First-principles data

PET-MAD-S 1.6 (machine-learned potential) predicts that Ga2GeTe (I-42d) has a G_VRH of 29.47 GPa, an aggregate Young's modulus Y (VRH) of 74.91 GPa, a C11 of 80.87 GPa, a C12 of 40.47 GPa, a C13 of 41.20 GPa and a C33 of 82.85 GPa. SevenNet-l3i5 (machine-learned potential) gives trigonal AlBPSb (No. 156) a G_VRH of 37.17 GPa, an aggregate Young's modulus Y (VRH) of 96.44 GPa, a C11 of 122.3 GPa, a C12 of 49.87 GPa, a C13 of 48.15 GPa and a C33 of 188.2 GPa. SevenNet-0 (machine-learned potential) gives hexagonal Zn3Ti4 (No. 191) a G_VRH of 23.14 GPa, an aggregate Young's modulus Y (VRH) of 64.96 GPa, a C11 of 126.7 GPa, a C12 of 93.00 GPa, a C13 of 99.58 GPa and a C33 of 205.8 GPa. HISS gives La2Br4ICl (Amm2) a G_VRH of 6.40 GPa, an aggregate Young's modulus Y (VRH) of 15.93 GPa, a maximum phonon frequency at Γ (simulation cell) of 224.1 cm^-1, a mixing energy relative to LaBr2I and LaBr2Cl in the Cmcm structure of 4.581 meV per atom, a Poisson's ratio (Voigt–Reuss–Hill average) of 0.244 and a longitudinal wave velocity of the polycrystalline aggregate of 2.062 km/s. PET-OMAD-S+D3(BJ) (machine-learned potential) gives trigonal SiBiTe3 (No. 162) a G_VRH of 15.48 GPa, an aggregate Young's modulus Y (VRH) of 40.24 GPa, a C11 of 58.37 GPa, a C12 of 22.85 GPa, a C13 of 22.60 GPa and a C33 of 49.30 GPa. PET-MAD-S 1.6 (machine-learned potential) predicts that rhombohedral Al4P3N (No. 160) has a G_VRH of 50.93 GPa, an aggregate Young's modulus Y (VRH) of 129.9 GPa, a C11 of 157.6 GPa, a C12 of 69.20 GPa, a C13 of 48.78 GPa and a C33 of 223.5 GPa. SevenNet-l3i5 (machine-learned potential) predicts that rhombohedral Cu2LiBa (No. 160) has a G_VRH of 13.86 GPa, an aggregate Young's modulus Y (VRH) of 36.07 GPa, a C11 of 62.04 GPa, a C12 of 22.76 GPa, a C13 of 13.56 GPa and a C33 of 50.91 GPa. GGA-PBEsol gives tetragonal ordered AlAs0.8Sb0.2 (No. 119) a G_VRH of 36.72 GPa, an aggregate Young's modulus Y (VRH) of 93.29 GPa, a C11 of 124.3 GPa, a C12 of 28.30 GPa and a C13 of 51.08 GPa. DFT-LDA predicts that K2Na2HgAs2 (R-3m) has a G_VRH of 5.34 GPa, an aggregate Young's modulus Y (VRH) of 14.81 GPa, a C11 of 33.68 GPa, a C12 of 11.41 GPa and a C13 of 13.98 GPa. PET-OMat-S (machine-learned potential) predicts that monoclinic ordered Ta0.5Nb0.5As0.25P0.75 (No. 8) has a G_VRH of 104.8 GPa, an aggregate Young's modulus Y (VRH) of 265.5 GPa, a maximum phonon frequency at Γ (simulation cell) of 390.8 cm^-1, a mixing energy relative to Nb4AsP3 and Ta4AsP3 in the Cm structure of 2.293 meV per atom, a Poisson's ratio (Voigt–Reuss–Hill average) of 0.266 and a longitudinal wave velocity of the polycrystalline aggregate of 6.035 km/s. PET-OMat-S+D3(BJ) (machine-learned potential) predicts that monoclinic Al2InSe3 (No. 12) has a G_VRH of 13.70 GPa, an aggregate Young's modulus Y (VRH) of 34.39 GPa and a Poisson's ratio (Voigt–Reuss–Hill average) of 0.255. PET-MAD-S 1.6 (machine-learned potential) predicts that tetragonal ordered K2Se0.5Te0.5 (No. 123) has a G_VRH of 7.68 GPa, an aggregate Young's modulus Y (VRH) of 19.79 GPa, a C11 of 25.46 GPa, a C12 of 11.42 GPa, a C13 of 9.66 GPa and a C33 of 27.86 GPa. PET-OMAD-S (machine-learned potential) gives trigonal ordered W1.5Mo0.5AlC (No. 156) a G_VRH of 74.68 GPa, an aggregate Young's modulus Y (VRH) of 195.6 GPa, a C11 of 216.3 GPa, a C12 of 101.4 GPa, a C13 of 174.6 GPa and a C33 of 336.4 GPa. PET-OMat-S (machine-learned potential) gives orthorhombic Sr3SeTe2 (No. 71) a G_VRH of 21.93 GPa, an aggregate Young's modulus Y (VRH) of 54.49 GPa, a Poisson's ratio (Voigt–Reuss–Hill average) of 0.243, a longitudinal wave velocity of the polycrystalline aggregate of 3.737 km/s, an isotropic aggregate VS of 2.178 km/s and a Debye temperature ΘD from the average sound velocity of 218.3 K. MACE-MPA-0 (machine-learned potential) gives FeNi5 (P-62m) a G_VRH of 86.95 GPa, an aggregate Young's modulus Y (VRH) of 227.7 GPa, a C11 of 328.5 GPa, a C12 of 157.6 GPa, a C13 of 111.4 GPa and a C33 of 375.6 GPa. PET-OMat-S (machine-learned potential) gives tetragonal Zn3Zr4Nb (No. 123) a G_VRH of 32.95 GPa, an aggregate Young's modulus Y (VRH) of 89.54 GPa, a C11 of 127.2 GPa, a C12 of 110.1 GPa, a C13 of 87.82 GPa and a C33 of 127.5 GPa. PET-MAD-S 1.6 (machine-learned potential) predicts that BeCdZn2S4 (Cm) has a G_VRH of 32.16 GPa, an aggregate Young's modulus Y (VRH) of 84.28 GPa, a Poisson's ratio (Voigt–Reuss–Hill average) of 0.310, a longitudinal wave velocity of the polycrystalline aggregate of 5.372 km/s, an isotropic aggregate VS of 2.818 km/s and a Debye temperature ΘD from the average sound velocity of 348.6 K. PET-OMat-S (machine-learned potential) predicts that hexagonal Al3Pd2Y (No. 191) has a G_VRH of 58.23 GPa, an aggregate Young's modulus Y (VRH) of 149.0 GPa, a C11 of 178.0 GPa, a C12 of 65.87 GPa, a C13 of 79.91 GPa and a C33 of 212.2 GPa. MACE-MPA-0 (machine-learned potential) predicts that tetragonal Rh2V5Ta (No. 115) has a G_VRH of 85.35 GPa, an aggregate Young's modulus Y (VRH) of 224.6 GPa, a C11 of 329.1 GPa, a C12 of 157.2 GPa, a C13 of 134.0 GPa and a C33 of 319.1 GPa. PET-OMat-S (machine-learned potential) gives tetragonal In2Mg6Ba (No. 123) a G_VRH of 18.67 GPa, an aggregate Young's modulus Y (VRH) of 46.91 GPa, a C11 of 56.00 GPa, a C12 of 19.60 GPa, a C13 of 24.49 GPa and a C33 of 41.37 GPa. PET-OMat-S (machine-learned potential) predicts that trigonal SrLi2S2 (No. 164) has a G_VRH of 31.57 GPa, an aggregate Young's modulus Y (VRH) of 76.32 GPa, a C11 of 80.04 GPa, a C12 of 20.87 GPa, a C13 of 24.42 GPa and a C33 of 95.42 GPa. PET-OMAD-S (machine-learned potential) gives CdHgTe2 (I-42d) a G_VRH of 11.15 GPa, an aggregate Young's modulus Y (VRH) of 30.54 GPa, a C11 of 46.84 GPa, a C12 of 35.16 GPa, a C13 of 35.27 GPa and a C33 of 47.18 GPa. PET-OMat-S (machine-learned potential) predicts that tetragonal ordered BaSr0.5Ca3.5Zn (No. 107) has a G_VRH of 9.69 GPa, an aggregate Young's modulus Y (VRH) of 24.35 GPa, a C11 of 25.45 GPa, a C12 of 14.50 GPa, a C13 of 11.14 GPa and a C33 of 25.72 GPa. Stillinger-Weber (force field) predicts that rhombohedral ordered Hg0.4Cd0.6S0.4Te0.6 (No. 160) has a G_VRH of 21.10 GPa, an aggregate Young's modulus Y (VRH) of 55.35 GPa, a C11 of 77.84 GPa, a C12 of 34.62 GPa, a C13 of 32.63 GPa and a C33 of 84.88 GPa. rVV10 predicts that As2S2Se (R-3m) has a G_VRH of 26.34 GPa, an aggregate Young's modulus Y (VRH) of 65.59 GPa, a C11 of 109.1 GPa, a C12 of 33.84 GPa and a C13 of 23.04 GPa. PET-MAD-S 1.6 (machine-learned potential) predicts that tetragonal In2Au4La (No. 139) has a G_VRH of 21.23 GPa, an aggregate Young's modulus Y (VRH) of 59.05 GPa, a C11 of 149.6 GPa, a C12 of 78.45 GPa, a C13 of 57.64 GPa and a C33 of 131.0 GPa. PET-MAD-S 1.6 (machine-learned potential) gives GaAlPSb (P2221) a G_VRH of 35.49 GPa, an aggregate Young's modulus Y (VRH) of 89.47 GPa, a maximum phonon frequency at Γ (simulation cell) of 381.1 cm^-1, a Poisson's ratio (Voigt–Reuss–Hill average) of 0.261, an empirically predicted hardness HV of 5.359 GPa and a longitudinal wave velocity of the polycrystalline aggregate of 5.092 km/s. SevenNet-l3i5+D3(BJ) (machine-learned potential) predicts that monoclinic La3HF2Cl6 (No. 8) has a G_VRH of 15.19 GPa, an aggregate Young's modulus Y (VRH) of 39.25 GPa, a maximum phonon frequency at Γ (simulation cell) of 1251 cm^-1, a mixing energy relative to LaHCl2 and LaFCl2 in the R3m structure of -0.999 meV per atom and a Poisson's ratio (Voigt–Reuss–Hill average) of 0.292. PET-OMAD-S (machine-learned potential) gives rhombohedral GaY3O6 (No. 146) a G_VRH of 57.17 GPa, an aggregate Young's modulus Y (VRH) of 151.7 GPa, a maximum phonon frequency at Γ (simulation cell) of 600.4 cm^-1, a mixing energy relative to Ga2O3 and Y2O3 in the R-3c structure of 53.89 meV per atom, a Poisson's ratio (Voigt–Reuss–Hill average) of 0.327 and a longitudinal wave velocity of the polycrystalline aggregate of 6.328 km/s. PET-OMAD-S (machine-learned potential) predicts that monoclinic AlCsTe2 (No. 15) has a G_VRH of 4.71 GPa, an aggregate Young's modulus Y (VRH) of 12.35 GPa, a Poisson's ratio (Voigt–Reuss–Hill average) of 0.312, a longitudinal wave velocity of the polycrystalline aggregate of 1.986 km/s, an isotropic aggregate VS of 1.038 km/s and a Debye temperature ΘD from the average sound velocity of 101.5 K. PET-OMAD-S (machine-learned potential) gives rhombohedral SnPb3MgTe5 (No. 160) a G_VRH of 20.27 GPa, an aggregate Young's modulus Y (VRH) of 52.19 GPa, a C11 of 65.51 GPa, a C12 of 22.82 GPa, a C13 of 33.80 GPa and a C33 of 56.15 GPa. GGA-PBEsol gives rhombohedral AlKC2O6 (No. 148) a G_VRH of 37.79 GPa, an aggregate Young's modulus Y (VRH) of 95.00 GPa, a C11 of 196.5 GPa, a C12 of 36.63 GPa and a C13 of 38.82 GPa.